reaction CH3C(CH3)CHC(CH3)CH3* → Hdmpd* + H* on Ru(0001), Hdmpd: 2,4-dimethyl-1,3-pentadiene / optB88-vdW//rev-vdW-DF2 (remark: the same calculation in rev-vdW-DF2 missed its lab check) / activation barrier relative to the adsorbed reactant 0.50 eV
a-Ga-Zn-O (cation ratio Ga:Zn = 5:1), O atom (neighbours Ga at 1.86 Å (which has 5 O), Ga at 1.89 Å (5 O), Zn at 1.98 Å (5 O); 3.01 Å from the defect) at interstitial H (charge -1; as H on metal; nearest metals Ga at 1.6 Å, Ga at 2.4 Å, Ga at 2.9 Å, Ga at 3.0 Å and Zn at 3.1 Å) / r2SCAN ΔSCF (remark: not checked against measurements; a learned potential made the glass; usually not the lowest form at this charge; without the cell's charged background, about 0.2 eV higher per unit of positive charge) / O 1s binding energy relative to the average for oxygen in the defect-free film -0.61 eV
amorphous Al2O3 with 7.2 OH per nm², reaction O-H* + RuCpEt(CO)2 → O-Ru(C5H5)(CO)2* + C2H6 (RuCpEt(CO)2 = dicarbonyl(cyclopentadienyl)(ethyl)ruthenium), 1.11 nm² cell / r2SCAN+rVV10 (remark: one patch of a glass that a learned potential made; the slab has a lower form) / length of the new Ru-O bond in the product 2.07 angstrom
α-cristobalite SiO2(101) with 4.9 single silanols per nm², O atom (in C9H24HfN3O3; bonded to H and O) of the adsorbed product of the step O-Hf(NEtMe)3* + O3 → O-Hf(NEtMe)2(NMeCHMe-OOOH)* (earlier: Hf(NEtMe)4 binds at O-H and loses NEtMe as HNEtMe), coverage 0.61 per nm² / PBEsol ΔSCF on r2SCAN+rVV10 geometries (remark: its lab check passed, but had no case like this; the product may have lower forms; less sure, as electrons probably drifted into a level that the hole pulls down) / O 1s binding energy (referenced to the vacuum level of the adsorbate-free surface, calibrated to one measured line) 539.60 eV / oxygen 1s core-electron binding energy shift (ΔCEBE) from the same level in the substrate 1.65 eV
scission of surface-bound Ir(CH2CHCH2)(CO) into surface-bound Ir(CO) and CH2CHCH2 on the Al/Ir termination of IrAl(110) / rev-vdW-DF2 (remark: this method puts whole depositions too far uphill) / surface reaction energy ΔE, each adsorbate in its own cell 0.42 eV
bare a-HfO2 slab, reaction Hf(HCOO)2* + HCOOH(g) → Hf(HCOO)3* + H* (on O) at a top Hf atom (originally bonded to 5 O), simulation cell with a 1.19 nm² cross-section parallel to the surface / HSE06-D3(BJ)//r2SCAN+rVV10 (remark: not checked against measurements; a state may be metastable; one patch of a glass that a learned potential made) / reaction energy for uptake of the ligand -0.85 eV
solid Co(C14H24N2)(C5H5) (C14H24N2 has SMILES C(C=NC1CCCCC1)=NC1CCCCC1), molecular crystal, space group P-1, 2 formula units per primitive cell / rev-vdW-DF2 (remark: this method missed its lab check on differences between like compounds; probably too high, as the crystal has no thermal expansion or disorder) / molar entropy of sublimation at T = 298 K and p = 1 bar 235 J/(mol K)
gaseous NbI3 / PBE0-D3(BJ) / shortest center-to-ligand Nb-I distance 2.614 angstrom / longest center-to-ligand Nb-I distance 2.630 angstrom / IAO atomic charge at the Nb centre 0.75 e / net atomic charge of the central niobium atom by Bader partitioning 1.39 e
Bi diffusion along the Σ9 (221)[1-10] symmetric tilt grain boundary in fcc Cu / GGA-PBEsol (remark: the same calculation in r2SCAN missed its lab check) / excess energy of Bi on a substitutional site over the most favorable Bi configuration there 0.47 eV / energy of the Bi–vacancy complex on Cu sites above the most stable Bi configuration there 0.00 eV / relative energy of the Bi interstitial or interstitialcy, referenced to the most stable Bi state there 1.13 eV
GaAs (F-43m) with S on 6.25% of the As sites (1.4×10²¹ cm⁻³), periodic array of neutral dopants, at the undoped r2SCAN lattice, no spin-orbit coupling / r²SCAN (remark: the same calculation in HSE06 missed its lab check; the sampled k-points may miss some valleys) / blue shift of the absorption edge of the undoped host at the same electron concentration in jellium 0.943 eV / Drude effective mass of the pure host with as many conduction electrons on a homogeneous positive background 0.233 m₀ / Drude plasma frequency of the pristine host with the same electron concentration and a uniform compensating background 2.85 eV
SiMe3Cl adsorbed on hydroxylated bixbyite In2O3(111), with 3.4 bridging OH per nm², coverage 0.56 per nm², intact / r2SCAN+rVV10 (remark: at best metastable, as a reacted form is lower in r2SCAN+rVV10) / distortion energy of the surface on adsorption 0.05 eV / adsorbate preparation energy 0.04 eV / interaction energy of the strained adsorbate and surface in the distortion/interaction analysis -0.77 eV / nonlocal dispersion component of E_ads -0.38 eV
alpha-Si3N4 in P31c, yttrium substituting for silicon (Y_Si), Wyckoff position 6c, coordinated by 4 N at an average distance of 1.74 Å / DD-RSH-CAM (remark: this method missed its lab check) / (0/-) thermodynamic transition level above the valence band edge 2.08 eV / (0/-) thermodynamic transition level below the conduction band edge 5.17 eV
(301)[010] symmetric tilt grain boundary in θ-CuAl2 / RPBE (remark: not checked against measurements; sensitive to the k-points) / GB energy 0.455 J/m^2
the gas-phase reaction SiHMe(OEt)2 + NH3 → SiMe(NH2)(OEt)2 + H2 / PBE0-D3(BJ) / magnitude of the imaginary vibrational frequency at the first-order saddle point 1297 cm^-1 / length of the N-H bond being cleaved at the first-order saddle point 1.197 angstrom / length of the Si-H bond being cleaved at the first-order saddle point 1.932 angstrom / H-H distance of the forming bond at the TS 1.151 angstrom / length of the incipient Si-N bond at the first-order saddle point 1.862 angstrom
a single Ir adatom on Co(0001) under 1.5% of biaxial compression / RPBE (remark: the same calculation in r2SCAN+rVV10 missed its lab check on metal adatoms) / adatom adsorption energy, E_ads = E(slab+atom) − E(slab) − E(atom) -4.916 eV
gas-phase dissociative electron attachment e⁻ + IrCp(CO)(OH2) → IrCp(OH2)⁻ (as loosely held pieces) + CO / PBE0-D3(BJ)//ωB97X-D3(BJ) (remark: not checked against measurements) / thermochemical threshold E_th(0 K) 2.32 eV
Si-Si bond oxidation by Cl2 in water (silicon cluster model SiH2(SiH3)-SiH3), extra explicit H2O: 3, etchant: 1 mol/L, mechanism: one-step oxidation / ωB97M-V/SMD//B3LYP-D4 (remark: this method missed its lab check) / Gibbs energy of activation at 25 °C taken as the largest increase from the reactants or any preceding minimum 101.6 kJ/mol / base-10 logarithm of the per-bond Eyring rate in s⁻¹ at 25 °C and an etchant concentration of 1 mol L⁻¹ -5.0 / base-10 logarithm of the second-order rate constant per bond in L/(mol·s) from the Eyring equation at 25 °C and infinite dilution -5.0
low-density amorphous InGaZnO4 (4.75 g/cm³), O atom (bonded to 2 In and 2 Ga at 1.99 to 2.27 Å), undefected host, quenched structure no. 5 / r2SCAN with semicore states (remark: such values missed their lab check; a learned potential made the glass) / nuclear quadrupole coupling constant C_Q of ¹⁷O 2.41 MHz
the gas-phase dissociative electron attachment e⁻ + C2F5Br → CF2Br⁻ + CF3, parent molecule: bromopentafluoroethane / B2GP-PLYP-D3(BJ)//ωB97X-D3(BJ) (remark: not checked against measurements) / thermochemical threshold E_th(0 K) 1.61 eV
Ta solute at the Σ5(310)[001] STGB in bcc Mo, Γ = 1/0.78 atoms/nm² / GGA-PBEsol (remark: only its sign in r2SCAN was checked against measurements) / Δ(2γ_int) per solute atom in the Rice-Wang model, solute at its most stable site on either fracture surface (negative = embrittling) 0.00 eV
monocation [Al(HCO3)(OH)(H2O)4]⁺ in water solution, octahedral, singlet, ligand bound by 1 O, protonated at O; ligand, in any protonation state: carbonate / ωB97M-V/SMD//B3LYP-D4 with no outer waters / intrinsic atomic orbital (IAO) charge of the Al atom 1.50 e / intrinsic atomic orbital charge on the carbonate ligand -0.61 e / average H2O ligand charge (IAO) 0.18 e / IAO partial charge of the OH ligand -0.62 e / maximum hydrogen IAO charge 0.448 e
dissociation of CH2FCF2 into CH2FCF and F in the gas phase, parent molecule: 1,1,2-trifluoroethyl radical / B2GP-PLYP-D3(BJ)//ωB97X-D3(BJ) (remark: not checked against measurements) / bond dissociation energy at 0 K 4.63 eV
product complex of the gas-phase reaction Zr(N(CH3)2)4 + Si(NH2)4 → Zr(NHSi(NH2)3)(N(CH3)2)3 + HN(CH3)2, singlet; second reactant: a molecular model of an amino group; surface modeled: silicon nitride / ωB97X-D3(BJ) / r(H–N) for the bond made in the reaction 1.01 angstrom / Mayer bond order of the H–N bond formed in the reaction 0.93
short-circuited W(110)/Hf0.5Zr0.5O2(001)/W(110) capacitor with a polar Pca2_1 film, 8 cation planes thick, ordered alloy, bcc W strained to fit the film, abrupt single-domain model, polarization counted from cubic fluorite, with 1/2 O removed and 1/2 F added for each outermost cation at its top interface, polarized away from the top interface, planes counted from the interface that the polarization points away from / r2SCAN+rVV10 (remark: not checked against measurements) / DOS at the Fermi level in cation layer 7 0.0083 per eV per cation / DOS at the Fermi level in cation layer 8 0.21 per eV per cation